DFT results

Task: estimate the r2SCAN result for Ni₃Te₂Se₄(010) surface in C2/m (thickness t = 7.3 Å).
Answer: surface energy σ 0.61 J/m2